DFT results

titanium(III) nitride [Fm-3m], pulled along [100] under a steady isostatic pressure of 4 GPa, otherwise free to deform, stress and strain zeroed after pressurization
functional: r2SCAN meta-GGA
transverse strain along [010] at 1% tensile strain: -0.2 %
transverse strain along [010] at 2.5% tensile strain: -0.4 %
transverse strain along [010] at 5% tensile strain: -0.8 %
transverse strain along [010] at 7.5% tensile strain: -1.1 %

indium monophosphide [F-43m], under [100] uniaxial tensile stress
functional: r2SCAN meta-GGA
lateral strain ε_lat normal to the plane containing the load axis and [010] at 30% longitudinal tensile strain: -6.5 %
lateral strain ε_lat normal to the plane containing the load axis and [010] at 32.5% longitudinal tensile strain: -7.0 %
lateral strain ε_lat normal to the plane containing the load axis and [010] at 35% longitudinal tensile strain: -7.6 %
lateral strain ε_lat normal to the plane containing the load axis and [010] at 37.5% longitudinal tensile strain: -8.4 %
lateral strain ε_lat normal to the plane containing the load axis and [010] at 40% longitudinal tensile strain: -9.8 %

elemental tantalum [Im-3m], under [210] uniaxial tensile stress
functional: r2SCAN meta-GGA
lateral strain ε_lat normal to the plane containing the load axis and [001] at 15% longitudinal tensile strain: -1.3 %
lateral strain ε_lat normal to the plane containing the load axis and [001] at 17.5% longitudinal tensile strain: -2.1 %
lateral strain ε_lat normal to the plane containing the load axis and [001] at 18.8% longitudinal tensile strain: -2.5 %
lateral strain ε_lat normal to the plane containing the load axis and [001] at 20% longitudinal tensile strain: -2.8 %

nickel monosilicide [Pnma], structure type: MnP, cell edges: b < a < c, loading: [010] compression, stress state: uniaxial
functional: r2SCAN meta-GGA
ε_trans (⊥ load, ⊥ [100]) at ε_axial = −0.8%: 0.4 %
ε_trans (⊥ load, ⊥ [100]) at ε_axial = −2%: 0.9 %
ε_trans (⊥ load, ⊥ [100]) at ε_axial = −3%: 1.4 %
ε_trans (⊥ load, ⊥ [100]) at ε_axial = −4%: 1.8 %
ε_trans (⊥ load, ⊥ [100]) at ε_axial = −4.5%: 2.0 %
ε_trans (⊥ load, ⊥ [100]) at ε_axial = −5%: 2.2 %

germanium [Fd-3m], ordered alloy with Ti substituting for 1 of 16 Ge atoms, neutral Ge15Ti supercell, space group F-43m, uniaxial tension along [111], all other stress components relaxed
functional: r2SCAN meta-GGA
lateral strain ε_lat normal to the plane containing the load axis and [1-10] at 1% longitudinal tensile strain: -0.2 %
lateral strain ε_lat normal to the plane containing the load axis and [1-10] at 2.5% longitudinal tensile strain: -0.5 %
lateral strain ε_lat normal to the plane containing the load axis and [1-10] at 5% longitudinal tensile strain: -1.0 %
lateral strain ε_lat normal to the plane containing the load axis and [1-10] at 7.5% longitudinal tensile strain: -1.5 %
lateral strain ε_lat normal to the plane containing the load axis and [1-10] at 10% longitudinal tensile strain: -1.8 %
lateral strain ε_lat normal to the plane containing the load axis and [1-10] at 12.5% longitudinal tensile strain: -2.2 %

elemental rhodium [Fm-3m], relaxed [111] tensile loading at a fixed hydrostatic pressure of −2 GPa, stress and strain measured from equilibrium at that pressure
functional: r2SCAN meta-GGA
remark: run without spin, though a magnetic state lies lower at the highest stress; past the first instability in r2SCAN
transverse strain along [1-10] at 10% tensile strain: -1.6 %
transverse strain along [1-10] at 12.5% tensile strain: -1.9 %
transverse strain along [1-10] at 15% tensile strain: -2.2 %
transverse strain along [1-10] at 17.5% tensile strain: -2.5 %
transverse strain along [1-10] at 20% tensile strain: -2.7 %
transverse strain along [1-10] at 22.5% tensile strain: -3.0 %

Al [Fm-3m], in tension along [111], other stresses relaxed
functional: r2SCAN meta-GGA
remark: past the first instability in r2SCAN
lateral strain ε_lat normal to the plane containing the load axis and [1-10] at 17.5% longitudinal tensile strain: -2.7 %
lateral strain ε_lat normal to the plane containing the load axis and [1-10] at 20% longitudinal tensile strain: -2.9 %
lateral strain ε_lat normal to the plane containing the load axis and [1-10] at 22.5% longitudinal tensile strain: -3.1 %
lateral strain ε_lat normal to the plane containing the load axis and [1-10] at 25% longitudinal tensile strain: -3.3 %
lateral strain ε_lat normal to the plane containing the load axis and [1-10] at 27.5% longitudinal tensile strain: -3.4 %
lateral strain ε_lat normal to the plane containing the load axis and [1-10] at 30% longitudinal tensile strain: -3.5 %

gallium monoarsenide [F-43m], under [110] uniaxial tensile stress
functional: r2SCAN meta-GGA
lateral strain ε_lat normal to the plane containing the load axis and [001] at 15% longitudinal tensile strain: 0.1 %
lateral strain ε_lat normal to the plane containing the load axis and [001] at 17.5% longitudinal tensile strain: 0.2 %
lateral strain ε_lat normal to the plane containing the load axis and [001] at 20% longitudinal tensile strain: 0.4 %
lateral strain ε_lat normal to the plane containing the load axis and [001] at 22.5% longitudinal tensile strain: 0.4 %
lateral strain ε_lat normal to the plane containing the load axis and [001] at 25% longitudinal tensile strain: 0.5 %
lateral strain ε_lat normal to the plane containing the load axis and [001] at 27.5% longitudinal tensile strain: 0.5 %

Ru [P63/mmc], under a constant hydrostatic pressure of 8 GPa, in tension along [0001], other stresses relaxed, stress and strain counted from the hydrostatic state
functional: r2SCAN meta-GGA
remark: past the first instability in r2SCAN
lateral strain ε_lat normal to the plane containing the load axis and [2-1-10] at 25% longitudinal tensile strain: -4.1 %

silicon(IV) oxide [P3121], low-quartz structure, tension ∥ [10-10], all other σ_ij = 0
functional: r2SCAN meta-GGA
lateral strain ε_lat normal to the plane containing the load axis and [-12-10] at 12.5% longitudinal tensile strain: -5.1 %
lateral strain ε_lat normal to the plane containing the load axis and [-12-10] at 15% longitudinal tensile strain: -6.6 %
lateral strain ε_lat normal to the plane containing the load axis and [-12-10] at 17.5% longitudinal tensile strain: -8.1 %
lateral strain ε_lat normal to the plane containing the load axis and [-12-10] at 20% longitudinal tensile strain: -9.6 %
lateral strain ε_lat normal to the plane containing the load axis and [-12-10] at 22.5% longitudinal tensile strain: -11.1 %
lateral strain ε_lat normal to the plane containing the load axis and [-12-10] at 25% longitudinal tensile strain: -12.5 %

CoSi2 [Fm-3m], fluorite-type structure, in tension along [210], other stresses relaxed
functional: r2SCAN meta-GGA
lateral strain ε_lat normal to the plane containing the load axis and [001] at 1% longitudinal tensile strain: -0.2 %
lateral strain ε_lat normal to the plane containing the load axis and [001] at 2.5% longitudinal tensile strain: -0.5 %
lateral strain ε_lat normal to the plane containing the load axis and [001] at 5% longitudinal tensile strain: -1.0 %
lateral strain ε_lat normal to the plane containing the load axis and [001] at 7.5% longitudinal tensile strain: -1.6 %
lateral strain ε_lat normal to the plane containing the load axis and [001] at 10% longitudinal tensile strain: -2.1 %

boron monoarsenide [F-43m], under [100] uniaxial tensile stress
functional: r2SCAN meta-GGA
lateral strain ε_lat normal to the plane containing the load axis and [010] at 1% longitudinal tensile strain: -0.2 %
lateral strain ε_lat normal to the plane containing the load axis and [010] at 2.5% longitudinal tensile strain: -0.4 %
lateral strain ε_lat normal to the plane containing the load axis and [010] at 5% longitudinal tensile strain: -0.8 %
lateral strain ε_lat normal to the plane containing the load axis and [010] at 7.5% longitudinal tensile strain: -1.0 %
lateral strain ε_lat normal to the plane containing the load axis and [010] at 10% longitudinal tensile strain: -1.2 %
lateral strain ε_lat normal to the plane containing the load axis and [010] at 12.5% longitudinal tensile strain: -1.3 %

carbon [Fd-3m], pulled along [100] under a steady isostatic pressure of 4 GPa, otherwise free to deform, stress and strain zeroed after pressurization
functional: r2SCAN meta-GGA
lateral strain ε_lat normal to the plane containing the load axis and [010] at 30% longitudinal tensile strain: 1.2 %

elemental silicon [Fd-3m], under [111] uniaxial tensile stress
functional: r2SCAN meta-GGA
lateral strain ε_lat normal to the plane containing the load axis and [1-10] at 15% longitudinal tensile strain: -1.5 %
lateral strain ε_lat normal to the plane containing the load axis and [1-10] at 17.5% longitudinal tensile strain: -1.6 %
lateral strain ε_lat normal to the plane containing the load axis and [1-10] at 20% longitudinal tensile strain: -1.7 %
lateral strain ε_lat normal to the plane containing the load axis and [1-10] at 22.5% longitudinal tensile strain: -1.8 %

lithium metatantalate [R3c], LiNbO3-type, uniaxial tension along [0001], other stress components relaxed
functional: r2SCAN meta-GGA
remark: past the first instability in r2SCAN
lateral strain ε_lat normal to the plane containing the load axis and [2-1-10] at 15% longitudinal tensile strain: -2.9 %
lateral strain ε_lat normal to the plane containing the load axis and [2-1-10] at 17.5% longitudinal tensile strain: -3.2 %
lateral strain ε_lat normal to the plane containing the load axis and [2-1-10] at 20% longitudinal tensile strain: -3.2 %
lateral strain ε_lat normal to the plane containing the load axis and [2-1-10] at 22.5% longitudinal tensile strain: -3.1 %
lateral strain ε_lat normal to the plane containing the load axis and [2-1-10] at 25% longitudinal tensile strain: -3.0 %
lateral strain ε_lat normal to the plane containing the load axis and [2-1-10] at 27.5% longitudinal tensile strain: -2.8 %

tantalum(III) nitride [Fm-3m], under [111] uniaxial tensile stress
functional: r2SCAN meta-GGA
remark: in r2SCAN the structure is unstable, or nearly so, even before it's strained
lateral strain ε_lat normal to the plane containing the load axis and [1-10] at 15% longitudinal tensile strain: -5.6 %
lateral strain ε_lat normal to the plane containing the load axis and [1-10] at 17.5% longitudinal tensile strain: -6.2 %
lateral strain ε_lat normal to the plane containing the load axis and [1-10] at 20% longitudinal tensile strain: -6.7 %
lateral strain ε_lat normal to the plane containing the load axis and [1-10] at 22.5% longitudinal tensile strain: -7.1 %
lateral strain ε_lat normal to the plane containing the load axis and [1-10] at 25% longitudinal tensile strain: -7.4 %
lateral strain ε_lat normal to the plane containing the load axis and [1-10] at 27.5% longitudinal tensile strain: -7.6 %

aluminium nitride [P63mc], ordered alloy with Ge substituting for 1 of 8 Al atoms, hexagonal wurtzite, P3m1-symmetric Al7GeN8 cell with no net charge, stretched along [0001], free of lateral and shear stress
functional: r2SCAN meta-GGA
remark: run without spin, though a magnetic state lies lower at the highest stress
transverse strain along [2-1-10] at 1% tensile strain: -0.3 %
transverse strain along [2-1-10] at 2.5% tensile strain: -0.6 %
transverse strain along [2-1-10] at 5% tensile strain: -1.1 %
transverse strain along [2-1-10] at 7.5% tensile strain: -1.4 %
transverse strain along [2-1-10] at 10% tensile strain: -1.6 %
transverse strain along [2-1-10] at 12.5% tensile strain: -1.8 %

moly disilicide [I4/mmm], C11b structure, uniaxial tension along [110], all other stress components relaxed
functional: r2SCAN meta-GGA
remark: past the first instability in r2SCAN
lateral strain ε_lat normal to the plane containing the load axis and [001] at 27.5% longitudinal tensile strain: -2.6 %

Cu [Fm-3m], under a constant hydrostatic pressure of 8 GPa, in tension along [100], other stresses relaxed, stress and strain counted from the hydrostatic state
functional: r2SCAN meta-GGA
remark: past the first instability in r2SCAN
lateral strain ε_lat normal to the plane containing the load axis and [010] at 10% longitudinal tensile strain: -3.4 %
lateral strain ε_lat normal to the plane containing the load axis and [010] at 12.5% longitudinal tensile strain: -3.9 %
lateral strain ε_lat normal to the plane containing the load axis and [010] at 15% longitudinal tensile strain: -4.4 %
lateral strain ε_lat normal to the plane containing the load axis and [010] at 17.5% longitudinal tensile strain: -4.9 %
lateral strain ε_lat normal to the plane containing the load axis and [010] at 20% longitudinal tensile strain: -5.2 %
lateral strain ε_lat normal to the plane containing the load axis and [010] at 22.5% longitudinal tensile strain: -5.6 %

trisilicon tetranitride [P63/m], isostructural with β-Si3N4, [0001] tensile strain under uniaxial stress conditions
functional: r2SCAN meta-GGA
transverse strain along [2-1-10] at 15% tensile strain: -2.9 %
transverse strain along [2-1-10] at 17.5% tensile strain: -3.5 %
transverse strain along [2-1-10] at 20% tensile strain: -4.2 %
transverse strain along [2-1-10] at 22.5% tensile strain: -5.0 %
transverse strain along [2-1-10] at 25% tensile strain: -6.0 %
transverse strain along [2-1-10] at 26.2% tensile strain: -6.8 %

NiAl [Pm-3m], under a constant hydrostatic pressure of 4 GPa, in tension along [111], other stresses relaxed, stress and strain counted from the hydrostatic state
functional: r2SCAN meta-GGA
remark: past the first instability in r2SCAN
lateral strain ε_lat normal to the plane containing the load axis and [1-10] at 30% longitudinal tensile strain: -5.9 %
lateral strain ε_lat normal to the plane containing the load axis and [1-10] at 32.5% longitudinal tensile strain: -6.4 %

gallium mononitride [P63mc], ordered alloy with Fe substituting for 1 of 8 Ga atoms, hexagonal wurtzite, P3m1-symmetric Ga7FeN8 cell with no net charge, stretched along [0001], free of lateral and shear stress
functional: r2SCAN meta-GGA
transverse strain along [2-1-10] at 1% tensile strain: -0.2 %
transverse strain along [2-1-10] at 2.5% tensile strain: -0.5 %
transverse strain along [2-1-10] at 5% tensile strain: -0.9 %
transverse strain along [2-1-10] at 7.5% tensile strain: -1.2 %
transverse strain along [2-1-10] at 10% tensile strain: -1.5 %
transverse strain along [2-1-10] at 12.5% tensile strain: -1.6 %

tungsten silicide [I4/mmm], C11b phase, tensile loading in the [001] direction with the other stresses relaxed, hydrostatic pressure fixed at 8 GPa, stress and strain measured from the hydrostatically loaded state
functional: r2SCAN meta-GGA
transverse strain along [100] at 1% tensile strain: -0.2 %
transverse strain along [100] at 2.5% tensile strain: -0.5 %
transverse strain along [100] at 5% tensile strain: -0.9 %
transverse strain along [100] at 7.5% tensile strain: -1.4 %

Al3Pd2 [P-3m1], D513 structure, in tension along [0001], other stresses relaxed
functional: r2SCAN meta-GGA
transverse strain along [2-1-10] at 15% tensile strain: -3.9 %
transverse strain along [2-1-10] at 17.5% tensile strain: -4.6 %
transverse strain along [2-1-10] at 20% tensile strain: -5.3 %
transverse strain along [2-1-10] at 22.5% tensile strain: -5.9 %

titanium disilicide [Fddd], C54 structure, axes b < a < c, in compression along [001], other stresses relaxed
functional: r2SCAN meta-GGA
ε_trans (⊥ load, ⊥ [100]) at ε_axial = −12%: 5.2 %
ε_trans (⊥ load, ⊥ [100]) at ε_axial = −14%: 6.9 %

ruthenium monoaluminide [Pm-3m], under uniaxial compression along [100], all other stress components relaxed
functional: r2SCAN meta-GGA
remark: past the first instability in r2SCAN
ε_trans (⊥ load, ⊥ [010]) at ε_axial = −18%: 7.4 %
ε_trans (⊥ load, ⊥ [010]) at ε_axial = −19%: 8.5 %

Mo [Im-3m], under a constant hydrostatic tension of 2 GPa, in tension along [100], other stresses relaxed, stress and strain counted from the hydrostatic state
functional: r2SCAN meta-GGA
transverse strain along [010] at 1% tensile strain: -0.2 %
transverse strain along [010] at 2.5% tensile strain: -0.6 %
transverse strain along [010] at 5% tensile strain: -1.1 %
transverse strain along [010] at 7.5% tensile strain: -1.7 %
transverse strain along [010] at 10% tensile strain: -2.4 %
transverse strain along [010] at 12.5% tensile strain: -3.1 %

wolfram [Im-3m], pulled along [111] under a steady isostatic pressure of 8 GPa, otherwise free to deform, stress and strain zeroed after pressurization
functional: r2SCAN meta-GGA
lateral strain ε_lat normal to the plane containing the load axis and [1-10] at 1% longitudinal tensile strain: -0.3 %
lateral strain ε_lat normal to the plane containing the load axis and [1-10] at 2.5% longitudinal tensile strain: -0.7 %
lateral strain ε_lat normal to the plane containing the load axis and [1-10] at 5% longitudinal tensile strain: -1.5 %
lateral strain ε_lat normal to the plane containing the load axis and [1-10] at 7.5% longitudinal tensile strain: -2.2 %
lateral strain ε_lat normal to the plane containing the load axis and [1-10] at 10% longitudinal tensile strain: -2.8 %
lateral strain ε_lat normal to the plane containing the load axis and [1-10] at 12.5% longitudinal tensile strain: -3.4 %

gallium sesquioxide [C2/m], isostructural with β-Ga2O3, a > c > b, 104° between a and c, [100] tensile strain under uniaxial stress conditions
functional: r2SCAN meta-GGA
transverse strain along [010] at 11.2% tensile strain: -2.8 %
transverse strain along [010] at 12.5% tensile strain: -3.0 %